Calculations on a surface N atom (bonded to 2 H and Si, and to Co of the adsorbate; donating an H bond to N; level with the adsorbate-free surface's top heavy atom) beside the adsorbed product of the step Co(CO)3(NO) → Co(CO)2(NO)* + CO on β-Si₃N₄(0001) surface with 6.0 NH₂ and 6.0 NH groups per nm² (adsorbate coverage of 0.67 per nm²) with r2SCAN+rVV10 (remark: the product may have lower forms) yield a N–H bond length of 1.02 Å, a N–Si bond length of 1.77 Å, a bond length between surface N and adsorbate Co of 2.06 Å and a H···N distance as donor D in D–H···N of 2.01 Å.